First-principles data

1. a free-standing (001) film of 2 cation layers cut from tetragonal (P42/nmc) ZrO2, indexed on a 3.6 × 3.6 × 5.2 Å cell, bare: one-shot HSE06 on r2SCAN+rVV10 orbitals and geometries (remark: not checked against measurements; the k-mesh can miss a band edge) energy from the valence band maximum to the vacuum level (average of both surfaces) 8.39 eV, electron affinity averaged over both surfaces 3.00 eV, theoretical electronic band gap (counting any surface states) 5.38 eV
2. free-standing HfO2 slab (parent phase: monoclinic P21/c, orientation: (100), cation layers: 6), with 1 HF taken up on each face per 27 Å² cell: r2SCAN+rVV10 (remark: the same calculation in HSE06 missed its lab check; sensitive to the arrangement of H; the k-mesh can miss a band edge) average bulk-referenced IP of the two surfaces 8.31 eV
3. a free-standing (001) film of 5 cation layers cut from antipolar orthorhombic (Pbca) Hf0.5Zr0.5O2, indexed on a 10.0 × 5.2 × 5.1 Å cell, Hf and Zr in alternate planes, bare: r2SCAN+rVV10 (remark: the same calculation in HSE06 missed its lab check; the k-mesh can miss a band edge) average bulk-referenced IP of the two surfaces 7.35 eV